Computed values

initially bare Si(100), with buckled dimers (p(2×2)), then modified (added HCl: 6.8 per nm²), recoil ejection of Cl from the surface, kick along the outward normal to the Cl atom, which has 1 Cl-Si bond to the surface and is outermost, 1.18 nm² cell at 0 K by r²SCAN molecular dynamics (remark: this method missed its lab check on differences between elements' cohesive energies; from the kinematics of one elastic head-on hit from behind, so not a sputtering threshold) → minimum He projectile energy E_min for the threshold recoil 12.9 eV, minimum Ne projectile energy E_min for the threshold recoil 5.07 eV, minimum Ar projectile energy E_min for the threshold recoil 4.71 eV, minimum Kr projectile energy E_min for the threshold recoil 5.61 eV, minimum Xe projectile energy E_min for the threshold recoil 7.01 eV, minimum electron kinetic energy needed to reach the recoil threshold 70.9 keV
initially bare Al(110), then modified (added O: 2.2 per nm²), recoil ejection of O from the surface, kick along the outward normal to the O atom, which has 3 O-Al bonds to the surface and is outermost, 0.90 nm² cell at 0 K by r²SCAN molecular dynamics (remark: this method missed its lab check on differences between elements' cohesive energies; from the kinematics of one elastic head-on hit from behind, so not a sputtering threshold) → minimum He projectile energy E_min for the threshold recoil 14.4 eV, minimum Ne projectile energy E_min for the threshold recoil 9.32 eV, minimum Ar projectile energy E_min for the threshold recoil 11.3 eV, minimum Kr projectile energy E_min for the threshold recoil 17.1 eV, minimum Xe projectile energy E_min for the threshold recoil 23.7 eV, minimum electron kinetic energy needed to reach the recoil threshold 63.1 keV
hydroxylated m-HfO2(-111) (terminal OH 2.3 nm⁻², bridging OH 2.3 nm⁻²), recoil ejection of O from the surface, kick along the outward normal to the O atom, which has 3 O-Hf bonds to the surface and lies 1.75 Å below the highest atom, 1.31 nm² cell at 0 K by r²SCAN molecular dynamics (remark: not checked against measurements; from the kinematics of one elastic head-on hit from behind, so not a sputtering threshold) → minimum He projectile energy E_min for the threshold recoil 16.3 eV, minimum Ne projectile energy E_min for the threshold recoil 10.6 eV, minimum Ar projectile energy E_min for the threshold recoil 12.8 eV, minimum Kr projectile energy E_min for the threshold recoil 19.4 eV, minimum Xe projectile energy E_min for the threshold recoil 27.0 eV, minimum electron kinetic energy needed to reach the recoil threshold 71.3 keV
(100) germanium substrate, originally bare with buckled dimers in a p(2×2) pattern, that has taken up 1.6 × 10¹⁴ O atoms cm⁻², recoil ejection of O from the surface, kick along the outward normal to the O atom, which has 2 O-Ge bonds to the surface and lies 0.10 Å below the highest atom, 1.28 nm² cell at 0 K by r²SCAN molecular dynamics (remark: this method missed its lab check on differences between elements' cohesive energies; from the kinematics of one elastic head-on hit from behind, so not a sputtering threshold) → minimum He projectile energy E_min for the threshold recoil 10.9 eV, minimum Ne projectile energy E_min for the threshold recoil 7.06 eV, minimum Ar projectile energy E_min for the threshold recoil 8.52 eV, minimum Kr projectile energy E_min for the threshold recoil 12.9 eV, minimum Xe projectile energy E_min for the threshold recoil 18.0 eV, minimum electron kinetic energy needed to reach the recoil threshold 48.5 keV